Simulation summary

[PBEsol ΔSCF on HSE06 geometries] Al₂O₃ on (0001) 4H-SiC, Al atom (bonded to 3 O at 1.80 to 1.88 Å and 1 C at 1.99 Å; 3.1 Å from the defect's centre; 0.9 Å into the amorphous Al2O3 from the interface at the C face (000-1) of 4H-SiC) at a C dangling bond (backed by three Si) (charge 0; spin moment 1 μB; 1.1 Å into the 4H-SiC from the interface at the C face (000-1) of 4H-SiC) in a stack (remark: atoms' shifts narrowly missed their lab check; one small model of the interface; the frozen core made Al's shifts 12% off in test molecules): initial-state contribution to the Al 2p core-level shift relative to the same atom without the defect = -0.07 eV, final-state component of the Al 2p CLS vs. the same atom in the defect-free cell = -0.02 eV